PBEsol on HSE06 geometries predicts that the (W_{In}–V_{In}) defect complex in bixbyite In2O3 (charge +1, spin 1/2, on the In site with 6 O at a mean 2.18 Å and the In site with 6 O at a mean 2.19 Å, about C1 symmetry, nucleus: In with 6 O at 2.13 to 2.22 Å, 4.15 Å from the atom with the most spin) (remark: this charge is never the stable one) has a NQCC of ¹¹⁵In of 159 MHz and a N↑ − N↓ in the atom's Voronoi cell of 0.001 electrons.